Calculations on 2H-ZnSe (biaxially strained by -3% in the (10-10) plane) with PBEsol+D3(BJ) yield a strain energy per atom of 14.73 meV per atom and an average in-plane normal stress (+ tensile, − compressive) of -3.666 GPa. With CHGNet 0.3.0 (machine-learned potential), we obtain for Cu4Zn2Si2Se5S3 (P1) (+2.25% shear strain between [001] and [100]) a strain energy per atom of 0.306 meV per atom and a shear component of the stress tensor of 0.204 GPa. With r2SCAN+D3(BJ), we obtain for PtS2Cl2 (C2/m) (+2.4% uniaxial strain along [010]) a strain energy per atom of 3.933 meV per atom and a σ_uniaxial (tensile > 0) of 2.534 GPa. Calculations on Ti2ZrNi4Sb4 (I-42m) (+3% shear strain between [100] and [001]) with r2SCAN yield a strain energy per atom of 3.499 meV per atom and a shear component of the stress tensor of 1.976 GPa. With PET-OMat-S (machine-learned potential), we obtain for chalcopyrite ZnSiP2 (I-42d) (-0.8% uniaxial strain along [100]) a strain energy per atom of 0.397 meV per atom and a σ_uniaxial (tensile > 0) of -0.815 GPa. Calculations on ST12 Ge (biaxially strained by +3% in the (001) plane) with SevenNet-0 (machine-learned potential) yield a strain energy per atom of 5.359 meV per atom and an average in-plane normal stress (+ tensile, − compressive) of 1.266 GPa. Calculations on AuAg2Pt3Ca3Sr3 (C2) (biaxially strained by -1.2% in the (100) plane) with PET-OMat-S (machine-learned potential) yield a strain energy per atom of 2.216 meV per atom and an average in-plane normal stress (+ tensile, − compressive) of -1.123 GPa. Calculations on Al3Ga3TeSe2S3 (P31m) (biaxially strained by -1% in the (0001) plane) with rVV10 yield a strain energy per atom of 1.689 meV per atom and an average in-plane normal stress (+ tensile, − compressive) of -1.098 GPa. With SevenNet-0 (machine-learned potential), we obtain for Ag2In (Cmcm) (-1.5% biaxial strain in the (001) plane) a strain energy per atom of 1.620 meV per atom and an average in-plane normal stress (+ tensile, − compressive) of -0.890 GPa. With MS1, we obtain for half-Heusler YPdSb (F-43m) (-2.4% biaxial strain in the (001) plane) a strain energy per atom of 15.44 meV per atom and an average in-plane normal stress (+ tensile, − compressive) of -4.508 GPa. With PBEsol, we obtain for InGa3As4 (Pmm2) (+0.5% biaxial strain in the (010) plane) a strain energy per atom of 0.506 meV per atom and an average in-plane normal stress (+ tensile, − compressive) of 0.665 GPa. With rVV10, we obtain for Y4Se3SCl4 (Fmm2) (under +0.75% shear between [100] and [001]) a strain energy per atom of 0.031 meV per atom and a shear component of the stress tensor of 0.046 GPa.